Within rev-vdW-DF2//r2SCAN+rVV10, the reaction Ca* + 2 F* + Hacac(g) → Ca vacancy + CaF(acac)(g) + HF(g) at a top Ca atom (originally bonded to 7 F) on CaF2(111) (1.52 nm² cell) (remark: r2SCAN+rVV10 missed its lab check on which materials etch) is found to have an overall reaction energy per atom removed of 5.41 eV.